Calculated properties

K₃Tl₃CdF₈ (#166)
functional: r2SCAN shifted to the HSE06 gap
threshold energy for direct absorption of 1 per micrometer: 4.79 eV
computed absorption edge offset above E_g: 0.00 eV
threshold energy for direct absorption of 10 per micrometer: 5.00 eV
coefficient of direct absorption for 589 nm light: 0.00 per μm
ideal solar cell efficiency for a 0.5 μm thick absorber with direct absorption only: 0.0 %

Y4Cu2S (C2/m)
functional: DFT (r2SCAN)
bulk modulus B: 69 GPa